DFT results

1. amorphous SiOₓ with x = 1.75 (modelled as Si40O70), reaction Si-O + H2 → Si-H + H-O of one molecule with one Si-O bond, at one 1.63 Å bond picked for a low product, with the attacked Si bonded to 4 O, and the leaving O to 2 Si at an angle of 139° to the bond, with the molecule beside it, before it reacts: r²SCAN+rVV10 (remark: the glass is a bond-switching model) internuclear distance r between the attacked silicon and the leaving oxygen 1.63 Å, interatomic distance from the attacked Si center to the attacking H of the reacting molecule 4.00 Å, distance between the molecule's attacking and transferred hydrogen atoms 0.75 Å, separation between the departing oxygen and the hydrogen being transferred 3.17 Å
2. CaMgSi2O6 (amorphous), reaction Si-O + NH3 → Si-NH2 + H-O of one molecule with one Si-O bond, product of attack on Si with 5 O ligands, at one bond of length 1.7 Å selected for a low TS, leaving O attached to 2 Si at 126° relative to the bond: r²SCAN+rVV10 (remark: a learned potential made the glass; other bonds change too) internuclear distance r between the attacked silicon and the leaving oxygen 2.95 Å, separation between the Si under attack and the incoming molecule's N 1.80 Å, distance of the transferred hydrogen atom from the molecule's nitrogen atom 2.91 Å, separation between the departing oxygen and the hydrogen being transferred 0.98 Å
3. Zn2SiO4 (amorphous), reaction Si-O + HCl → Si-Cl + H-O of one molecule with one Si-O bond, single bond site chosen for a low-lying transition state (Si–O, 1.61 Å), Si attacked with 4 O bonded, O leaving with 1 Si and 2 Zn bonded at 100° and 163° to the bond, in the final (product) state: r²SCAN+rVV10 (remark: a learned potential made the glass; other bonds change too; the molecule splits at another bond first) internuclear distance r between the attacked silicon and the leaving oxygen 2.73 Å, separation between the Si under attack and the incoming molecule's Cl 2.20 Å, distance of the transferred hydrogen atom from the molecule's chlorine atom 3.48 Å, separation between the departing oxygen and the hydrogen being transferred 0.98 Å
4. HfSiO4 (amorphous), reaction Si-O + HBr → Si-Br + H-O of one molecule with one Si-O bond, encounter complex before reaction at one typical 1.62 Å bond, first shell of attacked Si: 4 O, of departing O: 2 Si, angle at O 138°: r²SCAN+rVV10 (remark: a learned potential made the glass) internuclear distance r between the attacked silicon and the leaving oxygen 1.62 Å, separation between the Si under attack and the incoming molecule's Br 3.98 Å, distance of the transferred hydrogen atom from the molecule's bromine atom 1.42 Å, separation between the departing oxygen and the hydrogen being transferred 2.69 Å
5. P-doped silica glass (PSG, atomic P/Si = 1/8, Si32P4O74 supercell), reaction Si-O + H2S → Si-SH + H-O of one molecule with one Si-O bond, IS, molecule beside a single 1.63 Å bond chosen for low ETS, 4 O around the attacked Si and 2 Si around the leaving O, whose other bond lies at 127° to this one: r²SCAN+rVV10 (remark: the glass is a bond-switching model) internuclear distance r between the attacked silicon and the leaving oxygen 1.63 Å, separation between the Si under attack and the incoming molecule's S 4.25 Å, distance of the transferred hydrogen atom from the molecule's sulfur atom 1.34 Å, separation between the departing oxygen and the hydrogen being transferred 2.51 Å
6. OSG (SiCOH) with one methyl group per three Si atoms (modeled as Si30C10O55H30), reaction Si-O + HBr → Si-Br + H-O of one molecule with one Si-O bond, at one typical 1.61 Å bond of the attacked SiO4 unit, leaving O shared by 2 Si with a bond angle of 138°, transition-state values: r²SCAN+rVV10 (remark: the glass is a bond-switching model) internuclear distance r between the attacked silicon and the leaving oxygen 2.25 Å, separation between the Si under attack and the incoming molecule's Br 2.30 Å, distance of the transferred hydrogen atom from the molecule's bromine atom 2.25 Å, separation between the departing oxygen and the hydrogen being transferred 0.98 Å
7. amorphous SiO2 of ordinary density, built by bond switching, reaction Si-O + HCl → Si-Cl + H-O of one molecule with one Si-O bond, at one 1.62 Å bond picked as typical, with the attacked Si bonded to 4 O, and the leaving O to 2 Si at an angle of 127° to the bond, at the transition state: r²SCAN+rVV10 (remark: the glass is a bond-switching model; the highest of 2 saddles) internuclear distance r between the attacked silicon and the leaving oxygen 1.99 Å, separation between the Si under attack and the incoming molecule's Cl 2.22 Å, distance of the transferred hydrogen atom from the molecule's chlorine atom 2.32 Å, separation between the departing oxygen and the hydrogen being transferred 0.98 Å
8. La2Si2O7 (amorphous), reaction Si-O + H2 → Si-H + H-O of one molecule with one Si-O bond, once reacted, for a typical 1.63 Å bond whose attacked Si has 4 O neighbours and whose leaving O has 1 Si and 2 La neighbours at 103° and 134° to the bond: r²SCAN+rVV10 (remark: a learned potential made the glass; other bonds change too) internuclear distance r between the attacked silicon and the leaving oxygen 3.00 Å, interatomic distance from the attacked Si center to the attacking H of the reacting molecule 1.48 Å, distance between the molecule's attacking and transferred hydrogen atoms 2.13 Å, separation between the departing oxygen and the hydrogen being transferred 0.98 Å
9. Si2N2O (amorphous), reaction Si-O + CH3OH → Si-OCH3 + H-O of one molecule with one Si-O bond, at one 1.63 Å bond picked for a low transition state and for a low product, with the attacked Si bonded to 3 O and 1 N, and the leaving O to 2 Si at an angle of 120° to the bond, in the product: r²SCAN+rVV10 (remark: a learned potential made the glass; the attacked bond doesn't fully break) internuclear distance r between the attacked silicon and the leaving oxygen 1.92 Å, separation between the Si under attack and the incoming molecule's O 1.64 Å, distance of the transferred hydrogen atom from the molecule's oxygen atom 2.53 Å, separation between the departing oxygen and the hydrogen being transferred 0.99 Å